Computed values

formula; symmetry; system; method; result; expt.
FrFeF3; C2/m; -; r2SCAN+U; volume 17.8 Å³ per atom; -
Hf3Ni4Sb4; Amm2; -; r2SCAN+rVV10; heat of formation -0.67 eV per atom; -
hausmannite (Mn3O4); -; start: HSE06; G₀W₀@HSE06; "G0W0 quasiparticle band gap with an HSE06 starting point 3.37 eV; G0W0/HSE06 lowest spin-allowed direct bandgap 3.39 eV; CBM exchange splitting (G0W0, HSE06 starting point) 0.00 eV; VBM spin splitting (G0W0, HSE06 starting point) 0.00 eV"; -
RbAgCdTe2; I-4m2; -; hybrid DFT (HSE06); calculated band gap 1.67 eV; -
CsRuF3; P4/mmm; -; r2SCAN linear response, Monte Carlo; AFM transition temperature T_N from linear-response Jij 488 K; -
NaFe3O5; Pnnm; -; r2SCAN+U; "highest magnetic moment on any atom 3.95 μ_B; spontaneous magnetization 0.00 T; FM stabilisation energy against the most favourable competing order -188 meV per magnetic atom"; -
TiP; P63/mmc; no spin; DFT (r2SCAN); "D_calc 4.23 g/cc; atomisation energy per atom 5.35 eV per atom; total DOS at the Fermi energy 0.39 per eV per atom"; TiP (P63/mmc): density = 4.08 g/cm³ (crystal or theoretical maximum density)
MgMn4CoNi4; P4/m; -; DFT (r2SCAN); magnetic moment 1.90 μB per atom; -
La3Cr2N6; I4/mmm; spin-unpolarized; DFT-PBE; bulk modulus B0 159 GPa; -
GdRhPb; P-62m; -; DFT (r2SCAN); "D_calc 11.67 g/cc; energy relative to the most stable decomposition products -101 meV per atom; atomisation energy per atom 4.81 eV per atom; total DOS at the Fermi energy 0.60 per eV per atom"; -
Ba3IrBr3; Pm-3m; -; hybrid DFT (HSE06); calculated lowest direct bandgap 1.59 eV; -
CoFeCr4S8; F-43m; -; DFT (r2SCAN); "highest magnetic moment on any atom 3.25 μ_B; spontaneous magnetization 0.24 T"; -
Cs4MoO5; I-4; -; hybrid DFT (HSE06); calculated band gap 2.96 eV; -
RuRh7Ga8; Pm-3m; -; DFT (r2SCAN); magnetic moment 0.00 μB per atom; -
ScMgIn; I4mm; -; DFT-PBEsol; "D_calc 4.60 g/cc; total DOS at the Fermi energy 0.44 per eV per atom"; -
Fe2Ru6AlSi3; P4/mmm; -; DFT (r2SCAN); volume 12.7 Å³ per atom; -